Simulation summary

When neutral antisite phosphorus on the bromine sublattice (PBr) in Zn$_{2}$PBr (I$\bar{4}$2d, no. 122) (relative to the pure elements, supercell of 32 atoms) is calculated with DFT (LDA) (remark: doubtful: it includes the strain energy of another functional's geometry), the formation energy is 3.21 eV.
We ran DFT-PBEsol on substitutional antimony on the calcium site (SbCa) in RbCaH$_{2}$F (P4/mmm, no. 123) (sublattice concentration 1/6) (remark: doubtful: it relaxed to a cell whose proportions differ from the given one's by over 8%) and found that its net spin moment of the cell is 1 μB and its largest spin moment on one atom is 0.207 μB.
When the (110) surface of GaAlSb2 (I-42d) (13.0 Å film) is calculated with hybrid DFT (HSE06), the mean distance to the nearest neighbour is 2.651 Å, the distance between the film's outermost nuclei is 11.44 Å and the shortest distance between two atoms is 2.631 Å.
When SrBiO3 (R3) is calculated with WC, the calculated widest gap near the Fermi level is 1.744 eV and the calculated gap between filled and empty levels is 1.744 eV.
We ran HISS on the NaGaSi(11$\bar{2}$0) surface (P6$_{3}$/mmc, no. 194) (4.1 Å thick) and found that its electron affinity is 2.48 eV.
When SrMgSn (Pnma) is calculated with PET-OMAD-S (machine-learned potential), the formation energy is -0.61 eV/atom.
When the La$_{6}$NSe$_{3}$S$_{2}$(010) surface (C2/m, no. 12) (12.3 Å thick) is calculated with r2SCAN+D4+SOC, the work function is 2.53 eV.
We ran DFT (r2SCAN) on substitutional aluminum on the palladium site (AlPd) in B2 PdIn (sublattice concentration 1/16) and found that its density of states within about 0.4 eV of the Fermi level is 0.309 states/eV per atom.
When substitutional tin on the antimony site (SnSb) (site 2 of 3) in La$_{2}$AuSb$_{4}$ (P$\bar{4}$m2, no. 115) (25% Sn doping) is calculated with DFT-PBEsol, the density of states within about 0.4 eV of the Fermi level is 0.535 states/eV per atom.
When a neutral tin vacancy (VSn) (next to 3 Mg and 6 Yb) in YbMgSn (P31m, no. 157) (relative to the pure elements, supercell of 27 atoms) is calculated with MS-PBEl (remark: doubtful: it includes the strain energy of another functional's geometry), the formation energy is 2.86 eV.
We ran HISS on the ordered In$_{0.5}$Ga$_{0.5}$O(11$\bar{2}$0) surface (R$\bar{3}$m, no. 166) (4.5 Å thick) and found that its calculated band gap is 0.20 eV.
When Pd substituting for Nb in D022 NbAl3 (I4/mmm) (1 in 9) is calculated with WC (remark: doubtful: it includes the strain energy of another functional's geometry), the substitution energy is 0.75 eV.
When Ba2Ag3GaAl4 (P-4m2) is calculated with DFT-PBEsol, the formation energy is -0.27 eV/atom.
We ran DFT-PBEsol on Ti$_{3}$Nb$_{3}$Pt$_{2}$ (R32, no. 155) and found that its density of states within about 0.4 eV of the Fermi level is 0.756 states/eV per atom.
When substitutional gold on the palladium site (AuPd) (site 1 of 3) in PtPd$_{5}$Ag$_{4}$ (P4/mmm, no. 123) (sublattice concentration 1/20) is calculated with PET-OMat-S (machine-learned potential), the substitution energy is -0.22 eV.
We ran r2SCAN+rVV10 on a neutral Cu interstitial in Cd2Sn3ZnO6 (Cm) (24-atom cell) and found that its calculated widest gap near the Fermi level is 0.393 eV and its calculated gap between filled and empty levels is 0.000 eV.
When substitutional lithium on the silver site (LiAg) in Ag$_{2}$SeO$_{4}$ (Fddd, no. 70) (sublattice concentration 1/8) is calculated with DFT (LDA) (remark: doubtful: it includes the strain energy of another functional's geometry), the substitution energy is -3.59 eV.
When ordered In$_{0.5}$Ga$_{2.5}$Sb$_{1.5}$As$_{0.5}$Bi (Pmm2, no. 25) is calculated with DFT-PBEsol, the density of states within about 0.4 eV of the Fermi level is 0.073 states/eV per atom and the energy of mixing from InGa5Sb3As3 and InGa5Sb3Bi3 in the Pmm2 structure is 6.139 meV/atom.
When substitutional hafnium on the titanium site (HfTi) in ordered Zr$_{0.5}$Ti$_{0.5}$Se$_{1.5}$Te$_{0.5}$ (P3m1, no. 156) (sublattice concentration 1/4) is calculated with TASK (remark: doubtful), the density of states within about 0.4 eV of the Fermi level is 0.204 states/eV per atom.
We ran TM on Te substituting for P (site 2 of 2) in Ga4NP2As (Cm) (1 in 8) (remark: doubtful: it includes the strain energy of another functional's geometry) and found that its substitution energy is 0.97 eV.
When a neutral Te vacancy (site 5 of 5) in MgZn5SeTe5 (P3m1) (36-atom cell) is calculated with PBE0-1/3, the calculated widest gap near the Fermi level is 3.071 eV and the calculated gap between filled and empty levels is 3.071 eV.
When substitutional iron on the copper site (FeCu) in GdAuCu$_{4}$ (F$\bar{4}$3m, no. 216) (sublattice concentration 1/16) is calculated with DFT-PBEsol, the lattice constant a is 7.042 Å, the mean distance from the doped site to its 6 nearest neighbours is 2.480 Å and the change in volume per atom is 0.110 %.
When the CaCu$_{2}$Si(10$\bar{1}$0) surface (R$\bar{3}$m, no. 166) (4.7 Å thick) is calculated with DFT (r2SCAN), the density of states within about 0.2 eV of the Fermi level is 0.517 states/eV per atom.
We ran PET-OMat-S (machine-learned potential) on neutral interstitial hydrogen (H$_{i}$) in Hf$_{4}$Nb$_{2}$Al$_{3}$C$_{3}$ (C2/c, no. 15) (relative to the pure elements, supercell of 24 atoms) and found that its formation energy is -0.40 eV.